Calculated properties

| Compound | Symmetry | Case | measured | Theory | Result |
|---|---|---|---|---|---|
| wurtzite CuI | P63mc, No. 186 | zinc-for-copper substitution (ZnCu), substituted fraction x = 1/18 | undoped CuI (cubic (Td)): band gap = 3.12 eV (single crystal, direct) | LAK | calculated largest eigenvalue gap in the neighborhood of the Fermi level 1.063 eV; calculated highest occupied to lowest unoccupied eigenvalue gap 0.473 eV |
| NiCu2Al | F-43m | (110) surface, 8.1 Å film | - | r2SCAN | DOS within ~0.2 eV of EF 0.389 states/eV per atom |
| B2 Hf1 Ti1 | Pmn21, No. 31 | (100) facet, d_slab = 9.4 Å | - | PBE | DOS within ~0.2 eV of EF 0.584 states/eV per atom |
| Ge5 Si3 | P-43m, No. 215 | neutral silicon monovacancy (VSi), supercell size: 32 atoms | - | PBE | average outward breathing displacement of the defect's nearest neighbours -0.254 Å; largest displacement of a host atom 0.349 Å |